First-principles data

HSE06 ΔSCF on r2SCAN geometries run on rhombohedral LaAlO3 in R-3c, Sr on La's site next to Sr on La's site, charge 0, atom: Sr with 12 O at 2.58 to 2.90 Å and 2 Al at 3.23 to 3.24 Å, part of the defect (remark: such values missed their lab check, which had only other elements) finished: core-level Sr 3d binding-energy shift (relative to Sr on La's site at charge -1) = 0.34 eV
HSE06 run on alpha-alumina, complex of a zinc-for-aluminum substitution and an aluminum vacancy defect, in its lowest form at each charge (remark: the pair may not be bound; the supercell may bias an open shell's anisotropy; its two charges lie on unlike sites or axes; not checked against measurements) finished: transition level above the valence band top at a hydrostatic volume change of -1.5% (-2/-3) = 1.988 eV, transition level above the valence band top at a hydrostatic volume change of +1.5% (-2/-3) = 1.894 eV, transition level above the valence band top at -2% biaxial strain in the (001) plane (-2/-3) = 1.866 eV, transition level above the valence band top at +2% biaxial strain in the (001) plane (-2/-3) = 1.815 eV, transition level above the valence band top at -1% strain under uniaxial stress along [100] in the most favourable orientation (-2/-3) = 1.931 eV, transition level above the valence band top at +1% strain under uniaxial stress along [100] in the most favourable orientation (-2/-3) = 1.920 eV